DFT results

When Ta₂Ni₇Se (P4/nmm, No. 129) (no spin) is calculated with r2SCAN+rVV10, the volume is 13.0 Å³ per atom.
We ran r2SCAN meta-GGA on ordered Ba₁.₅Sr₀.₅ZrReO₆ (Pn-3m, No. 224) and found that its formation energy is -2.96 eV per atom.
We ran r2SCAN meta-GGA on IrOF₄ (P-3c1, No. 165) and found that its density is 5.79 g/cm³ and its cohesive energy is 3.65 eV/atom.
We ran r2SCAN meta-GGA on KTmAgO₂ (R-3m, No. 166) and found that its formation energy is -2.18 eV per atom.
When HfNbMn3Ga (P63mc) is calculated with r2SCAN meta-GGA, the density is 9.06 g/cm³, the energy above competing phases is 9 meV/atom, the cohesive energy is 4.47 eV/atom and the states at Fermi level is 0.61 per eV per atom.
When Ba₃HfSe₅ (C2/c, No. 15) is calculated with PET-MAD, harmonic, on a structure that the potential relaxed and DFT didn't, the lowest optical phonon at Γ (negative if imaginary) by a learned potential is 25 cm⁻¹, the highest phonon at Γ without the LO shift by a learned potential is 218 cm⁻¹, the lowest phonon among the waves that double the cell (negative if imaginary) by a learned potential is 19 cm⁻¹, the most imaginary phonon (negative, or 0 if there is none) by a learned potential is 0 cm⁻¹, the top of the phonon spectrum by a learned potential is 221 cm⁻¹ and the mean phonon frequency by a learned potential is 107 cm⁻¹.
When delafossite copper(I) gallium oxide (R-3m, No. 166) is calculated with AFQMC on cohesion (with the RPA's size correction), the cohesive energy by AFQMC is 4.60 eV per atom and the share of the cohesive energy that comes from correlation is 45 %.
When Al₂HfTe₅ (P2₁/m, No. 11) is calculated with r2SCAN+rVV10, the formation energy is -0.68 eV per atom.
We ran DFT (PBEsol) on ScTi₁₄FeC₁₅H (I-4m2, No. 119) and found that its magnetic moment is 0.04 μB per atom.
When Y₂Fe₄AlSi₃ (Amm2, No. 38) is calculated with r2SCAN meta-GGA, the formation energy is -0.47 eV per atom.
When ZrTa₂O₇ (C2/c, No. 15) is calculated with r2SCAN+rVV10, the volume is 12.2 Å³ per atom.
We ran r2SCAN meta-GGA on Nb3Pd4C3 (P4/nmm) and found that its formation energy is -0.36 eV per atom.
When Ca₅CAs₂ (P2₁, No. 4) is calculated with r2SCAN meta-GGA, the density is 2.94 g/cm³, the energy above competing phases is 38 meV/atom and the cohesive energy is 3.87 eV/atom.
We ran r2SCAN+rVV10 on Bi2InO2S2Cl (I4mm) and found that its volume is 19.2 Å³ per atom.
We ran r2SCAN meta-GGA on Er₂LuC₂ (P3m1, No. 156) (remark: 4f moments left out) and found that its largest atomic moment is 0.05 μB and its magnetisation is 0.00 T.
When FeGaMoO6 (P-6m2) is calculated with r2SCAN+U, the density is 4.41 g/cm³ and the energy above competing phases is 109 meV/atom.